DFT results

Q: What does LDA give for zirconium replacing hafnium in D023 HfAl$_3$ (with 25% zirconium)?
A: The density of states within about 0.4 eV of the Fermi level is 0.302 states/eV per atom.

Task: estimate the PBE result for a neutral N vacancy in TaNbN2 in Amm2 (under +3% of biaxial strain in the (11-20) plane, 32-atom cell).
Answer: density of states within about 0.4 eV of the Fermi level 0.273 states/eV per atom

Q: What does PBEsol give for Si$_2$CGe in R3m?
A: The density of states within about 0.4 eV of the Fermi level is 0.206 states/eV per atom.

Q: What does TPSS give for CoAgAl2 in P4/mmm (under -2.4% of biaxial strain in the (001) plane (on the ordered crystal's own axes))?
A: The density of states within about 0.4 eV of the Fermi level is 0.348 states/eV per atom, the spin polarisation near the Fermi level is 19.50 % and the largest spin moment on one atom is 0.460 μB.

Task: estimate the rSCAN result for tantalum replacing hafnium in C15 HfZn$_2$ in Fd$\bar{3}$m (with 25% tantalum).
Answer: density of states within about 0.4 eV of the Fermi level 0.828 states/eV per atom

Q: What does PBEsol give for silicon replacing aluminum in Mg$_2$AlIn in P2/m (on 1 of 8 sublattice sites)?
A: The density of states within about 0.4 eV of the Fermi level is 0.410 states/eV per atom.

Task: estimate the rev-vdW-DF2 result for rock-salt ZrN.
Answer: density of states within about 0.4 eV of the Fermi level 0.333 states/eV per atom

Task: estimate the optB88-vdW+U result for HfTa$_2$TiO$_8$ in Cmm2.
Answer: density of states within about 0.4 eV of the Fermi level 0.306 states/eV per atom, spin polarisation near the Fermi level 33.43 % and largest spin moment on one atom 1.035 μB

Task: estimate the AM05 result for SnCuPF in P4/mmm.
Answer: density of states within about 0.4 eV of the Fermi level 0.142 states/eV per atom, shear modulus (Hill average) 38.92 GPa, Young's modulus (Hill average) 100.0 GPa, elastic constant C11 107.5 GPa, elastic constant C12 45.97 GPa and elastic constant C13 36.22 GPa

Q: What does PBE+D3(BJ) give for Ag$_4$AlGa$_3$O$_4$Se$_4$ in R3m?
A: The density of states within about 0.4 eV of the Fermi level is 0.255 states/eV per atom.

Q: What does PBE give for WN in P6$_3$/mmc?
A: The density of states within about 0.4 eV of the Fermi level is 0.342 states/eV per atom.

Task: estimate the PBEsol result for barium replacing strontium in SrYCoO$_4$ in I4mm (on 1 of 5 sublattice sites).
Answer: density of states within about 0.4 eV of the Fermi level 0.277 states/eV per atom

Q: What does r²SCAN+D3(BJ) give for chlorine replacing tellurium (site 1 of 6) in W$_3$MoS$_2$Te$_6$ in Pm (with 16.7% chlorine)?
A: The density of states within about 0.4 eV of the Fermi level is 0.243 states/eV per atom.

Q: What does PBE give for a MnP-type PdGe(0 1 0) slab in Pnma (7.2-Å-thick slab)?
A: The density of states within about 0.4 eV of the Fermi level is 0.437 states/eV per atom.

Task: estimate the PBEsol result for InBAs$_2$ in P3m1.
Answer: density of states within about 0.4 eV of the Fermi level 0.187 states/eV per atom

Q: What does r2SCAN give for silver replacing copper in IrCo$_2$CuAl$_4$ in R$\bar{3}$m (on 1 of 4 sublattice sites) (remark: doubtful)?
A: The density of states within about 0.4 eV of the Fermi level is 0.458 states/eV per atom.

Q: What does PBE give for P substituting for C in Ag2Mg2CO in R3m (under -0.8% of biaxial strain in the (0001) plane (on the ordered crystal's own axes), 1 in 4)?
A: The density of states within about 0.4 eV of the Fermi level is 0.247 states/eV per atom.

Q: What does revPBE give for indium replacing cadmium (12-fold site) in KCd$_{13}$ in Fm$\bar{3}$c (on 1 of 26 sublattice sites) (remark: doubtful: the k-mesh, or the interpolation on it, may be too coarse)?
A: The density of states within about 0.4 eV of the Fermi level is 0.227 states/eV per atom.

Q: What does PBEsol give for mercury replacing aluminum (site 2 of 2) in D022 TiAl$_3$ (on 1 of 27 sublattice sites)?
A: The density of states within about 0.4 eV of the Fermi level is 0.476 states/eV per atom.

Task: estimate the PBE result for W$_2$MoVS$_8$ in Pmm2.
Answer: density of states within about 0.4 eV of the Fermi level 0.243 states/eV per atom

Q: What does r2SCAN give for a neutral titanium-on-silicon antisite defect (next to 2 Hf, 9 Si and 3 Ti) in HfTi$_3$Si$_8$ in C222 (36-atom supercell)?
A: The density of states within about 0.4 eV of the Fermi level is 0.401 states/eV per atom.

Q: What does LDA give for germanium replacing aluminum (5-fold site) in BaAl$_4$ in I4/mmm (+1.5% biaxial strain in the (001) plane, 1/20 doping)?
A: The density of states within about 0.4 eV of the Fermi level is 0.320 states/eV per atom.

Q: What does PBE+D3(BJ) give for a neutral copper interstitial in TaMoS$_2$Te$_2$ in P$\bar{6}$m2 (24-atom supercell)?
A: The density of states within about 0.4 eV of the Fermi level is 0.569 states/eV per atom.

Q: What does PBEsol give for C substituting for N in Mn2Co2N in Cmmm (1 in 5)?
A: The density of states within about 0.4 eV of the Fermi level is 0.867 states/eV per atom, the spin polarisation near the Fermi level is 17.66 %, the net spin moment of the cell is 32.5 μB and the largest spin moment on one atom is 2.072 μB.